Calculated properties

Formula  Space group  Method  Calculated least direct gap [eV]
Tl<sub>4</sub>SnTe<sub>3</sub>  I4/mcm, No. 140  DFT-HSE06  0.22